- c-BN, B antisite on the N site, charge +1, spin 1/2, about Cs symmetry, nucleus: B with 3 N at 1.52 to 1.54 Å and 1 B at 1.73 Å, 1.73 Å from the atom with the most spin: PBEsol on HSE06 geometries (remark: the ground state is unsure) ¹¹B isotropic HFCC 45.9 MHz, axial part b of the boron-11 hyperfine tensor (where A∥ = a + 2b) 19.7 MHz, nuclear quadrupole coupling constant of ¹¹B 0.54 MHz, net unpaired spin inside the atomic Voronoi polyhedron 0.193 electrons
- 4H-SiC in P63mc, B on C's site next to Si on C's site, 4H polytype, charge 0, spin 1/2, on the quasi-cubic site of C and the quasi-cubic site of C, about C1 symmetry, nucleus: B with 4 Si at 1.92 to 1.98 Å, part of the defect and with the most spin: HSE06 hybrid DFT (remark: in a test radical the isotropic part was over 25% off the all-electron value) ¹¹B isotropic HFCC 20.9 MHz, axial part b of the boron-11 hyperfine tensor (where A∥ = a + 2b) 16.3 MHz
- rock-salt MgO, substitutional B impurity at the Mg site neighboring a substitutional Ti impurity at the Mg site, charge -1, spin 1, about Cs symmetry, nucleus: B with 1 O at 1.35 Å, 1 Ti at 2.17 Å and 2 Mg at 2.51 Å, part of the defect, 2.17 Å from the atom with the most spin: r²SCAN on HSE06 geometries (remark: in a test radical the isotropic part was over 25% off the all-electron value) ¹¹B isotropic HFCC 138 MHz, axial part b of the boron-11 hyperfine tensor (where A∥ = a + 2b) 14.2 MHz
- sinoite (Si2N2O), substitutional B impurity at the Si site neighboring a N antisite on the O site, charge -1, spin 1/2, about C1 symmetry, nucleus: B with 4 N at 1.51 to 1.60 Å, part of the defect, 1.51 Å from the atom with the most spin: PBEsol on HSE06 geometries ¹¹B isotropic HFCC -18.1 MHz, axial part b of the boron-11 hyperfine tensor (where A∥ = a + 2b) 2.67 MHz, nuclear quadrupole coupling constant of ¹¹B -0.64 MHz, net unpaired spin inside the atomic Voronoi polyhedron -0.006 electrons
- wurtzite AlN in P63mc, B on Al's site next to Be on Al's site, charge 0, spin 1/2, about C1 symmetry, nucleus: B with 4 N at 1.60 to 1.67 Å, part of the defect, 1.6 Å from the atom with the most spin: DD-PBE0 on HSE06 geometries ¹¹B isotropic HFCC -22.5 MHz, axial part b of the boron-11 hyperfine tensor (where A∥ = a + 2b) 2.56 MHz, nuclear quadrupole coupling constant of ¹¹B 0.31 MHz, net unpaired spin inside the atomic Voronoi polyhedron -0.012 electrons